DFT results

Crystal & Space group & Case & Theory & Remark & Result & observed \\
\hline
monoclinic TaNbCo$_{3}$Ru & #10 & superlattice with 1/1 periodicity & DFT-PBEsol & - & formation energy from the elements -0.2 eV per atom & - \\
tetragonal Bi$_{2}$VSbO$_{8}$ & #82 & superlattice with 1/1 periodicity & DFT (LDA) & doubtful: it includes the strain energy of another functional's geometry & formation energy from the elements -1.9 eV per atom & - \\
monoclinic HgCu$_{2}$SbSe$_{2}$S$_{2}$ & #8 & superlattice with 2/2 periodicity & DFT-r2SCAN & - & optical reflectance for 589 nm light 35.17 %; index of refraction at 589 nm 3.269; extinction coefficient at 589 nm 1.395; index of refraction at 193 nm 1.898; extinction coefficient at 193 nm 1.782 & - \\
NiAs-type IrSn & #194 & - & DFT (LDA) & - & average DOS within approximately ±0.4 eV of the Fermi level 0.447 states/eV per atom & - \\
indium vanadate-III & - & - & PBEsol+U & doubtful & directionally averaged hole effective mass (harmonic mean) 1.401 m_0 & - \\
cubic LiLuPdGe & #216 & - & DFT-HSE06 & - & calculated bandgap 0.6 eV & - \\
LuBiO4 & C2/c & - & SevenNet-l3i5 (machine-learned potential) & - & bulk modulus B 114 GPa & - \\
cubic ordered Nb$_{3}$Te$_{0.5}$S$_{0.5}$ & #200 & superlattice with 1/1 periodicity & PET-OMAD-S (machine-learned potential) & - & bulk modulus B 167 GPa & - \\
trigonal NbSeS & #156 & superlattice with 3/3 periodicity & r2SCAN+D3(BJ) & - & density 5.370 g cm⁻³; mean NN distance 2.527 Å; a-axis lattice constant 3.419 Å; c 18.69 Å; average distance between S and its 3 nearest neighbours 2.478 Å; average distance between Se and its 3 nearest neighbours 2.591 Å & - \\
trigonal ZrTaC$_{2}$ & #164 & superlattice with 3/3 periodicity & DFT-r2SCAN & - & average DOS within approximately ±0.4 eV of the Fermi level 0.237 states/eV per atom; VRH shear modulus G 206.3 GPa; Hill-averaged Young's modulus 497.2 GPa; Poisson's ratio (Voigt–Reuss–Hill average) 0.205; v$_{L}$ (polycrystal) 7.372 km/s; polycrystalline transverse sound velocity 4.491 km/s & - \\
tetragonal Sr$_{2}$MgZnP$_{2}$F$_{2}$ & #115 & superlattice with 1/1 periodicity & PET-MAD-S 1.6+D3(BJ) (machine-learned potential) & - & bulk modulus B 64 GPa & - \\
orthorhombic V$_{4}$PdIn & #65 & - & PET-OMAD-S (machine-learned potential) & - & formation energy from the elements -0.1 eV per atom & - \\
monoclinic Co$_{2}$AlGaGe$_{2}$ & #14 & superlattice with 2/2 periodicity & DFT-PBEsol & - & volume 14 Å³ per atom & - \\
hexagonal Sr$_{3}$NBi & #194 & - & r2SCAN+rVV10 & - & formation energy from the elements -1.1 eV per atom & - \\
AlB2-type zirconium diboride & - & - & DFT-PBEsol & - & elastic constant C$_{33}$ 453.8 GPa; elastic constant C$_{44}$ 266.4 GPa; Poisson's ratio (Voigt–Reuss–Hill average) 0.134; v$_{L}$ (polycrystal) 9.628 km/s; polycrystalline transverse sound velocity 6.261 km/s; elastic Debye temperature θ$_{D}$ 946.4 K & C33 436 GPa (hexagonal), C44 248 GPa (hexagonal), Poisson's ratio 0.15 (hexagonal), Debye temperature 585 K \\
InNbO4 & P21212 & - & SevenNet-0 (machine-learned potential) & - & formation energy from the elements -2.1 eV per atom & - \\